Computed values

Calculations on Mn on Al's site in CuAl2 [I4/mcm] with r2SCAN (remark: not checked against measurements) yield a formation energy relative to that of Mn's most stable site (extreme Cu-rich limit, where a native defect costs no energy) of 0.00 eV, a formation energy relative to that of Mn's most stable site (extreme Al-rich limit, where a native defect costs no energy) of 0.57 eV and a formation energy relative to that of Mn's most stable site (chemical potentials midway between their two extremes) of 0.00 eV.

With PBEsol, we obtain for Mn(Mo) in MoSi2 [I4/mmm, No. 139] (remark: not checked against measurements; it's magnetic in only some functionals) a formation energy relative to that of Mn's most stable site (extreme Mo-rich limit, where a native defect costs no energy) of 2.61 eV, a formation energy relative to that of Mn's most stable site (extreme Si-rich limit, where a native defect costs no energy) of 0.00 eV and a formation energy relative to that of Mn's most stable site (chemical potentials midway between their two extremes) of 0.00 eV.